First-principles data

r2SCAN+rVV10 gives the band of the symmetric C-H stretch of CH3 bonded to Si (one mode per cell) at the reacting site after the step O-H* + SiMe2(NMe2)2 → O-SiMe(NMe2)2* + CH4 on a-SiO2 with 4.1 surface OH sites per nm² (1.5 nm² supercell) (remark: one small patch, and a learned potential made the glass; the product may have lower forms) a mean length of the stretching bonds of 1.093 Å and a Cartesian force constant between the bond's two atoms (along the bond) of 30.2 eV/Å².
PBEsol predicts that the band of the Ge-Si stretch of SiH3 bonded to Ge (mixed with the motion of the slab's own bonds; one mode per cell) at the reacting site after the step Si2H6(g) → SiH3* + SiH3* (at neighbouring atoms of two dimers in one row (bare Si and bare Ge)) on Si(001)-(2×1):H surface (termination intact outside the sites involved) (2.4 nm² supercell) (remark: the product may have lower forms) has a mean length of the stretching bonds of 2.375 Å.